First-principles data

GGA-PBEsol predicts that a (110) slab of CdTe (about 9 Å thick, with S for the outermost Te) has an electron affinity of 4.7 eV. When Sb2Se3 (Pnma) is measured, the electron affinity is 4.15 eV. HSE06@PBE predicts that a two-dimensional (2D) nanosheet of orthorhombic Sb₂Se₃ (space group Pnma) (1 layer) has an electron affinity of 4.2 eV. r²SCAN predicts that the (112̄0) surface of MgZn₄S₅ (space group R3m) (3.9 Å film) has an electron affinity of 2.9 eV. PBE+D3(BJ) predicts that a two-dimensional (2D) nanosheet of WSSe (space group Pm) (4 layers) (remark: doubtful) has an electron affinity of 3.7 eV. GGA-PBEsol predicts that the (10-11) surface of As3P (space group R-3m) (5.4 Å film) has an electron affinity of 3.9 eV. GGA-PBEsol predicts that the (11-20) surface of SnGe (space group P3m1) (6.5 Å film, hydrogen-capped) has an electron affinity of 3.8 eV. HSE06 predicts that the (112̄0) surface of MgSnN₂ (space group R3m) (3.4 Å film) has an electron affinity of 3.9 eV. SCAN gives a (0001) slab of Al₂O₃ (about 9 Å thick, with Sc for the outermost Al) an electron affinity of 0.8 eV.